DFT results

At the DD-RSH-CAM level, an iron-for-manganese substitution (FeMn) in CdMnBr$_{4}$ (space group R-3m, No. 166) (substituted fraction x = 1/4) (remark: doubtful) shows a calculated maximum gap around the Fermi energy of 4.306 eV and a calculated energy gap between occupied and unoccupied states of 4.306 eV. According to DFT (r2SCAN), La$_{3}$Ni$_{4}$Si$_{2}$ (space group C2/m, No. 12) has a shortest interatomic distance of 2.291 Å. At the SCAN+rVV10 level, Ba$_{2}$Mg$_{6}$Si$_{3}$ (space group P-62m, No. 189) shows a calculated electronic band gap of 0.00 eV. According to hybrid DFT (HSE06), Ca$_{2}$BiF (space group P2$_{1}$/c, No. 14) has a calculated electronic band gap of 1.47 eV. At the r2SCAN+D3(BJ)-ATM level, a hydrogen-for-oxygen substitution (HO) (site 2 of 5) in Li$_{4}$MoO$_{5}$ (space group P-1, No. 2) (substituted fraction x = 1/20) (remark: doubtful: differences from other cells or methods may come from unequal k-meshes, smearings or other settings) shows a highest spin moment of any atom of 0.534 Bohr magnetons. According to hybrid DFT (HSE06), a neutral rhodium vacancy (VRh) in Sr$_{3}$RhN$_{3}$ (space group P6$_{3}$/m, No. 176) (periodic cell with 28 atoms) has a density of electronic states g(E) within roughly 0.4 eV on either side of the Fermi level of 0.501 states/eV per atom. According to r2SCAN+D3(BJ)-ATM, a neutral thallium vacancy (VTl) in Na$_{2}$LiTlCl$_{6}$ (space group R3, No. 146) (periodic cell with 40 atoms) has a total magnetic moment per cell of 3 Bohr magnetons and a highest spin moment of any atom of 0.438 Bohr magnetons. At the PBEsol+D3 level, RbNaMg2P2 (space group P4mm) (remark: doubtful: it includes the strain energy of another functional's geometry) shows an enthalpy of formation of -0.67 eV/atom.